Calculated properties

Crystal, Symmetry, Case, Method, Remark, Smallest-magnitude principal value of the ⁷³Ge hyperfine tensor [MHz], ⁷³Ge principal hyperfine coupling constant of intermediate magnitude [MHz], ⁷³Ge principal hyperfine coupling constant (largest in magnitude) [MHz]
α-quartz GeO2, #152, "germanium vacancy defect (Vac_Ge), charge -3, spin 1/2, about C1 symmetry, nucleus: Ge with 4 O at 1.73 to 1.74 Å, 4.46 Å from the atom with the most spin", HSE, this charge is never the stable one; the isotropic part lacks core polarization, 0.79, 0.83, 0.91
zinc-blende SiGe, F-43m, "P on Ge's site next to a vacancy of Si, an ordered alloy, charge 0, spin 1/2, about Cs symmetry, nucleus: Ge with 3 Si at 2.41 to 2.50 Å, 3.64 Å from the atom with the most spin, mean of 2 alike", HSE, "rough, as it's sensitive to the k-mesh; the isotropic part lacks core polarization", -23.2, -24.0, -27.6
α-Ge, -, "vacancy-fluorine pair (Vac_Ge–F_i), at the measured lattice, charge -2, spin 1/2, about C1 symmetry, nucleus: Ge with 4 Ge at 2.46 to 2.54 Å, 5.61 Å from the atom with the most spin", HSE, probably depends on the cell's size; sensitive to the k-mesh; the isotropic part lacks core polarization, -28.7, -29.4, -38.0